Calculations on YSc2B6 (P6/mmm, hexagonal) with r2SCAN yield a shear modulus G of 186 GPa and a Young's modulus E of 418 GPa.